Calculated properties

With optPBE-vdW, we obtain for a tungsten-on-germanium substitution in Ga<sub>2</sub>GeO<sub>5</sub> (Pnnm, No. 58) (1 out of 4) (remark: doubtful: the moment doesn't fit the electron count, so bands are partly filled on this k-mesh) a total magnetization of the cell of 1.887 μB and a largest atomic spin magnetic moment of 1.322 μB.

With DFT-HSE06, we obtain for a neutral titanium monovacancy (site 1 of 2) in ScTi<sub>2</sub>VO<sub>6</sub> (scandium titanium vanadium oxide) (R3, No. 146) (calculated in a cell of 40 atoms) a total magnetization of the cell of 12 μB and a largest atomic spin magnetic moment of 2.206 μB.

With GAM, we obtain for an iron-on-magnesium substitution in Mg<sub>2</sub>AgAlS<sub>4</sub> (magnesium silver aluminum sulfide) (I-42m, No. 121) (1 out of 16) a total magnetization of the cell of 4 μB and a largest atomic spin magnetic moment of 3.437 μB.

With DFT-r2SCAN, we obtain for a cobalt-on-nickel substitution in Ba<sub>3</sub>NiO<sub>4</sub> (barium nickel oxide) (R-3c, No. 167) (1 out of 4) a total magnetization of the cell of 9 μB and a largest atomic spin magnetic moment of 2.355 μB.

Calculations on a neutral hydrogen interstitial in MnB<sub>2</sub>TiO<sub>6</sub> (R-3, No. 148) (calculated in a cell of 40 atoms) with BEEF-vdW yield a total magnetization of the cell of 21 μB and a largest atomic spin magnetic moment of 4.491 μB.

With DFT-HSE06, we obtain for a strontium-on-rubidium substitution (6-fold site) in Rb<sub>3</sub>RhH<sub>6</sub> (rubidium rhodium hydride) (Fm-3m, No. 225) (1 out of 12) (remark: doubtful) a total magnetization of the cell of 0.000 μB and a largest atomic spin magnetic moment of 0.000 μB.

Calculations on Bi substituting for Te (site 4 of 4) in HgZn7S4Te4 (P3m1) (1 in 12) with DFT (LDA) (remark: doubtful) yield a total magnetization of the cell of 0.001 μB and a largest atomic spin magnetic moment of 0.000 μB.

Calculations on a neutral hydrogen interstitial in PH<sub>4</sub>Br (phosphonium bromide) (P4/nmm, No. 129) (calculated in a cell of 48 atoms) with vdW-DF-cx yield a total magnetization of the cell of 0.999 μB.

With DFT-r2SCAN, we obtain for a germanium-on-aluminum substitution in ZnInAlTe<sub>4</sub> (zinc indium aluminum telluride) (I-4, No. 82) (1 out of 5) a total magnetization of the cell of 1 μB and a largest atomic spin magnetic moment of 0.119 μB.

With MGGAC, we obtain for a bismuth-on-silicon substitution (site 2 of 7) in 21R-silicon carbide (R3m, No. 160) (doped with 14.3% bismuth) a total magnetization of the cell of 1.003 μB and a largest atomic spin magnetic moment of 0.394 μB.

Calculations on a neutral tungsten monovacancy (site 1 of 2) in VW<sub>2</sub>TaS<sub>8</sub> (vanadium tungsten tantalum sulfide) (P3m1, No. 156) (calculated in a cell of 36 atoms) with DFT-PBEsol (remark: doubtful) yield a total magnetization of the cell of 2.676 μB.

Calculations on a neutral barium interstitial in BaOsTeO<sub>6</sub> (P312, No. 149) (calculated in a cell of 27 atoms) with DFT-r2SCAN yield a total magnetization of the cell of 4.002 μB and a largest atomic spin magnetic moment of 1.472 μB.

Calculations on Sc substituting for Zr in Cs2ZrO3 (Cmcm) (1 in 6) with v2-sregTM yield a total magnetization of the cell of 1.022 μB and a largest atomic spin magnetic moment of 0.491 μB.

Calculations on a neutral germanium monovacancy (site 2 of 2) in Ge<sub>4</sub>HfSnO<sub>8</sub> (P2/m, No. 10) (calculated in a cell of 42 atoms) with EV93 yield a total magnetization of the cell of 2.001 μB.

With DFT-r2SCAN, we obtain for a sulfur-on-chlorine substitution in Rb<sub>2</sub>TiCl<sub>4</sub>Br<sub>2</sub> (I4/mmm, No. 139) (1 out of 16) a total magnetization of the cell of 1 μB and a largest atomic spin magnetic moment of 0.553 μB.

With MS-PBEl, we obtain for a dysprosium-on-yttrium substitution in zircon-type yttrium orthovanadate (1 out of 6) a total magnetization of the cell of 5 μB and a largest atomic spin magnetic moment of 4.826 μB.